compound	symmetry	case	theory	result
In2Ga3AlAs6	#5	ordered C2 structure with 36% unlike-atom pairs	HSE	computed electronic band gap 1.09 eV
HgPbS	#156	keeping the HgGeS lattice	HSE	computed E_g^dir 0.848 eV; median photon energy of the optical transitions 2.534 eV
ThTlLiSe3	#63	-	r²SCAN	formation energy per atom -1.51 eV atom⁻¹
Mo3S4Te2	#156	-1% isotropic strain within the (0001) plane	r2SCAN+D3(BJ)	strain energy E_s 3.360 meV per atom; mean biaxial stress (tension positive) -2.478 GPa